Compound & Space group & System & Functional & Calculated energy gap [eV] & measured \\
\hline
Al8CoNi2Pt & #12 & - & LAK & 0.0 & - \\
Al3AsBi3In & #160 & at the lattice parameters of InAl3AsSb3 & DFT-HSE06 & 0.0 & - \\
LiPd7 & #225 & - & r2SCAN+rVV10 & 0.0 & - \\
hexagonal B2Hf & - & - & HSEsol+SOC & 0.0 & band gap 0 eV (a metal, no gap) \\
ordered BaSe0.75Te0.25 & #47 & - & rev-vdW-DF2 & 1.8 & - \\
ordered HgS0.25Se0.5Te0.25 & #12 & - & DFT-HSE06 & 0.0 & - \\
AlNbTiW & #35 & - & WC & 0.0 & - \\
ordered Ge0.25Si0.75C & #115 & under uniaxial strain of -1.5% in the [001] direction & DFT-PBEsol & 1.3 & - \\
ordered InAs0.75Sb0.25 & #160 & - & DFT (LDA) & 0.0 & - \\
ordered Sc0.75In0.25N & #139 & under uniaxial strain of -2% in the [001] direction & DFT (LDA) & 0.6 & - \\
Pt2SrZn2Zr & #164 & - & DFT-HSE06 & 0.0 & - \\
CdCl6GeK2 & #146 & - & DD-r2SCANH & 4.3 & - \\